Simulation summary

* Sr3LaAl8 (R3m): r²SCAN interband imaginary permittivity ε″ at 3 eV 13, interband imaginary permittivity ε″ at 5 eV 5.8
* CuPtTa2 (Pmm2, #25): r²SCAN interband imaginary permittivity ε″ at 3 eV 21, interband imaginary permittivity ε″ at 5 eV 14